Simulation summary

When germanium-alloyed rutile TiO2 containing 1 Ge in place of Ti per 8 formula units (C2/m film in (110) orientation, strained +2% along both in-plane directions) is calculated with DD-PBE0 on r2SCAN+rVV10 geometries (remark: not checked against measurements; for one orientation of the dopants), the calculated energy gap is 3.09 eV. We ran HSE06 on r2SCAN+rVV10 geometries on perovskite SrTiO3 with 1 Ga for Ti and 1 Ta for Ti in 4 formula units (lowest arrangement found, stress-free, space group P4) (remark: not checked against measurements) and found that its calculated energy gap is 3.39 eV. We ran DFT-PBEsol on zinc- and hafnium-codoped wurtzite AlN, with 4.17% and 4.17% of cation sites occupied, respectively (zero pressure, one Al44Zn2Hf2N48 SQS) (remark: the same calculation in HSE06 missed its lab check) and found that its calculated energy gap (counting any defect levels) is 3.54 eV. When wurtzite GaN with Sb on 8.33% of the cation sites (stress-free, one quasi-random Ga44Sb4N48 cell) is calculated with DFT-PBEsol (remark: the same calculation in HSE06 missed its lab check), the calculated energy gap (counting any defect levels) is 0.56 eV.